Computed values

Calculations on bismuth arsenate (BiAsO4) [C2/c, monoclinic] with r2SCAN+rVV10 yield a net spin moment of 0.0 μB/atom.

Calculations on GaZnCu2Si2P3S3 [P31, trigonal] with r2SCAN+rVV10 yield a net spin moment of 0.0 μB/atom.

Calculations on ordered In0.5Al0.5P [Pmn21, orthorhombic] with r2SCAN+rVV10 yield a net spin moment of 0.0 μB/atom.

Calculations on Zr10Al3N16 [R-3m, rhombohedral] with DFT (r2SCAN) yield a net spin moment of 0.0 μB/atom.

With DFT (r2SCAN), we obtain for CdCu3 [P63/mmc, hexagonal] a net spin moment of 0.0 μB/atom.

With hybrid DFT (HSE06), we obtain for CuCs3SiTe4 [P212121, orthorhombic] a net spin moment of 0.0 μB/atom.

With PBE0, we obtain for ordered CsRb1.5K0.5TaO4 [R3, rhombohedral] a net spin moment of 0.0 μB/atom.

Calculations on ordered Na0.5Li0.5Zn2InTe4 [P-42m, tetragonal] with hybrid DFT (HSE06) yield a net spin moment of 0.0 μB/atom.

With DFT (r2SCAN), we obtain for Hf2Co2SnSb [P321] a net spin moment of 0.0 μB/atom.

With r2SCAN+U, we obtain for V4Nb6O11 [P-3m1, trigonal] a net spin moment of 0.0 μB/atom.

With r2SCAN+rVV10, we obtain for ordered HgTe0.25Se0.25S0.5 [I-42m, tetragonal] a net spin moment of 0.0 μB/atom.

With r2SCAN+U+rVV10, we obtain for GeVF8 [Pmna, orthorhombic] a net spin moment of 0.0 μB/atom.